First-principles data

tetragonal Fe-Ga-Al compound Fe$_2$GaAl in P4/mmm by DFT (PBEsol) -> length of lattice vector a 4.017 angstrom, unit cell dimension c 2.862 angstrom
triclinic ZrS$_2$I$_2$ in P-1 by HSE06+D3 -> length of lattice vector a 7.172 angstrom, cell parameter along the b axis 7.188 angstrom, unit cell dimension c 8.042 angstrom, calculated density 4.280 g/cm3, mean distance to the closest neighbouring atom 2.509 angstrom, mean shortest distance from S to any other atom 2.039 angstrom
rhombohedral Mo-Ru-Co compound MoRu$_{10}$Co in R-3 by r2SCAN meta-GGA -> length of lattice vector a 4.652 angstrom, unit cell dimension c 25.84 angstrom
NiCu2Al2 in R3m, Ga substituting for Al (next to 6 Al and 6 Cu), 1 in 14 by r2SCAN meta-GGA -> length of lattice vector a 2.681 angstrom, unit cell dimension c 30.29 angstrom, average distance from the dopant site to its 12 nearest neighbors 2.639 angstrom, relative variation of the volume per atom 0.000 %
tetragonal lanthanum scandium rhodium phosphide (La$_2$ScRh$_4$P$_3$) in P-4m2 by r2SCAN meta-GGA -> length of lattice vector a 4.037 angstrom, unit cell dimension c 10.85 angstrom
hexagonal Au-Ag-In compound Au$_3$Ag$_2$In$_3$ in P6$_3$/mcm by r2SCAN meta-GGA -> length of lattice vector a 8.101 angstrom, unit cell dimension c 5.781 angstrom, calculated density 11.64 g/cm3, mean distance to the closest neighbouring atom 2.759 angstrom, closest atom–atom distance 2.715 angstrom
epsilon-CoSi, Cu atom occupying a Si lattice site, 1 in 16 by r2SCAN meta-GGA -> length of lattice vector a 4.397 angstrom, average distance from the dopant site to its 13 nearest neighbors 2.544 angstrom, relative variation of the volume per atom 0.994 %
MgCdZn2O4 in Cmmm, N substituting for O (next to 2 Cd, 2 Mg and 2 Zn), 1 in 16 by r2SCAN meta-GGA -> length of lattice vector a 6.209 angstrom, cell parameter along the b axis 8.709 angstrom, unit cell dimension c 3.110 angstrom, average distance from the dopant site to its 6 nearest neighbors 2.196 angstrom, relative variation of the volume per atom 0.539 %
2H-Si, substitutional Au dopant, 1 in 48 by r2SCAN meta-GGA -> length of lattice vector a 3.818 angstrom, unit cell dimension c 6.395 angstrom, average distance from the dopant site to its 4 nearest neighbors 2.404 angstrom, relative variation of the volume per atom 0.135 %
La2Ag3CuAl4 in C222, Ba substituting for La, 1 in 6 by r2SCAN meta-GGA -> length of lattice vector a 6.310 angstrom, cell parameter along the b axis 6.293 angstrom, unit cell dimension c 10.64 angstrom, average distance from the dopant site to its 16 nearest neighbors 3.493 angstrom, relative variation of the volume per atom 1.665 %
monoclinic tungsten aluminum oxide (WAlO$_4$) in C2/m, P atom occupying an O lattice site (site 1 of 3), 12.5% P by DFT (PBEsol) -> length of lattice vector a 9.730 angstrom, cell parameter along the b axis 5.820 angstrom, unit cell dimension c 4.922 angstrom, average distance from the dopant site to its 3 nearest neighbors 2.311 angstrom, relative variation of the volume per atom 15.61 %
hexagonal lanthanum lead antimonide (La$_5$Pb$_3$Sb) in P6$_3$/mcm, Sn atom occupying a Pb lattice site, 16.7% Sn by r2SCAN meta-GGA -> length of lattice vector a 9.843 angstrom, unit cell dimension c 7.328 angstrom, average distance from the dopant site to its 13 nearest neighbors 3.778 angstrom, relative variation of the volume per atom -0.387 %